Computed values

Crystal & Symmetry & Functional & Result \\
\hline
Co₄MgO₈ & C2/m & r2SCAN+U & V_zz(Mg) -0.68 ×10²¹ V/m²; asymmetry parameter of the electric field gradient at Mg 0.77; Mg quadrupolar coupling magnitude 3.25 MHz; highest nuclear quadrupole resonance frequency of magnesium 0.893 MHz \\
La8RuIr5 & I-4 & r2SCAN & electronic density of states at the Fermi level N(E_F) 0.60 per eV per atom \\
IrRuCoW & Pmmm & r2SCAN & volume-normalized absorption cross section of a small nanosphere in water (400–700 nm) 6.8 μm²/μm³; volume-normalized absorption cross section of a small nanosphere in water (700–1350 nm) 2.1 μm²/μm³ \\
ScBaBS₄ & P2₁/m & HSE06 & computed energy band gap 2.39 eV \\